First-principles data

At the r2SCAN+rVV10 level, YAuSnTe3 (Pnma) shows a per-atom electron population of the occupied Te(5s) states of 1.8, an occupied Te 5s band centre relative to the VBM of -11.34 eV, a per-atom electron population of the occupied Te(5p) states of 4.5 and an occupied Te 5p band centre relative to the VBM of -2.74 eV.
At the r²SCAN level, Ca2MgPd4Si3 (#115) shows an absorptive part of the interband relative permittivity at 3 eV of 6.0 and an absorptive part of the interband relative permittivity at 5 eV of 5.2.
According to r2SCAN+rVV10, La4IrSe3 (#65) has an average interband dielectric loss factor ε″ over the 800–2500 nm band of 11.
According to r²SCAN, AuCrS2 (#166) has a hole effective mass in the ab plane of 0.85 mₑ and an effective hole mass along the crystallographic c axis of 0.49 mₑ.